Calculated properties

Formula	System	Method	Remark	Result
clean (111) surface of platinum	Mo atom (in C5MoO5; bonded to 4 C and O, and to 2 Pt of the surface) of reacted Mo(CO)6 (split into C5MoO5 (on Pt) and CO (on Pt)), 0.94 nm⁻² coverage	PBEsol ΔSCF on r2SCAN+rVV10 geometries	not checked against measurements; other products may be lower; less sure for a transition metal in a compound	core-level Mo 3d5/2 binding-energy shift (relative to Mo bonded to 6 C in gaseous hexacarbonylmolybdenum, after adding the adsorbate-free surface's work function) -1.27 eV
bare Ir(111)	Mo atom (in Cl3Mo; bonded to 3 Cl, and to 3 Ir of the surface) of the adsorbed product of the step MoCl4* → MoCl3* + Cl* (earlier: MoCl5 dissociates at its bond to Cl), coverage 0.98 per nm²	PBEsol ΔSCF on r2SCAN+rVV10 geometries	not checked against measurements; the product may have lower forms; less sure for a transition metal in a compound	core-level Mo 3d5/2 binding-energy shift (relative to Mo bonded to 6 C in gaseous hexacarbonylmolybdenum, after adding the adsorbate-free surface's work function) -0.58 eV
p(2×1)-O/Mo(110) (0.5 ML, threefold hollow)	Mo atom (bonded to O and 4 Cl, and to O of the surface) of intact adsorbed MoOCl4, 0.89 nm⁻² coverage	RPBE ΔSCF on r2SCAN+rVV10 geometries	not checked against measurements; partly dissociated, with a bond stretched by over 18%; at best metastable, as a reacted form is lower; about the mean of a spin-split line; less sure for a transition metal in a compound	core-level Mo 3d5/2 binding-energy shift (relative to Mo bonded to O and 4 Cl in gaseous MoOCl4, after adding the adsorbate-free surface's work function) -5.86 eV
SiO2 (amorphous, 4.1 surface OH per nm²)	Mo atom (in Cl3Mo; bonded to 3 Cl, and to 2 O of the surface) of the adsorbed product of the step O-H* + O-MoCl4* → (O)2MoCl3* + HCl (earlier: MoCl5 binds at O-H and loses Cl as HCl), 0.69 nm⁻² coverage	PBEsol ΔSCF on r2SCAN+rVV10 geometries	not checked against measurements; one small patch, and a learned potential made the glass; the surface is metastable, as it has a lower form; the product may have lower forms; less sure, as electrons probably drifted into a level that the hole pulls down; about the mean of a spin-split line; functionals disagree widely; less sure for a transition metal in a compound	core-level Mo 3d5/2 binding-energy shift (relative to Mo bonded to 6 C in gaseous hexacarbonylmolybdenum) 3.34 eV